Calculated properties

compound, symmetry, case, theory, remark, result
tetragonal Ba3Cu2O5S2Sc2, I4/mmm, -2.25% axial strain in the [001] direction, r²SCAN+D3(BJ)-ATM, without LO-TO splitting, ω_max(Γ) 736 cm-1
InAlNSb, R3m, -, r2SCAN, -, minimum optical phonon frequency ω_min at the Γ point (imaginary modes negative) -27.22 cm-1
tetragonal SnVZr, I4/mmm, -, r2SCAN, -, cell volume per atom 19.6 Å³ per atom
hexagonal BaCdMg, P-6m2, -, BLYP, doubtful: it relaxed to a cell whose proportions differ from the given one's by over 8%; without LO-TO splitting, ω_max(Γ) 166 cm-1